| Formula | Case | Method | Remark | Result |
|---|---|---|---|---|
| decomposition of surface-bound SiHCl to surface-bound SiH and chlorine adatom on Rh(100) | - | harmonic transition-state theory on r2SCAN+rVV10//rev-vdW-DF2 | the same calculation in rev-vdW-DF2 missed its lab check on barriers; the saddle is mainly another motion than the bond's breaking | log10 of the forward rate constant in s⁻¹ (200 °C) 12.3; log10 of the forward rate constant in s⁻¹ (300 °C) 12.3; log10 of the forward rate constant in s⁻¹ (400 °C) 12.2; log10 of the backward rate constant in s⁻¹ (300 °C, per site at unit coverages) -0.1 |
| amorphous phase of In-Ga-Zn-O with 3:1:1 cation stoichiometry | Zn atom (bonded to 4 O at 1.91 to 2.01 Å), defect-free, quenched sample 6 | HSE06 on r2SCAN geometries | such values missed their lab check; a learned potential made the glass | quadrupole coupling C_Q of ⁶⁷Zn 17.2 MHz |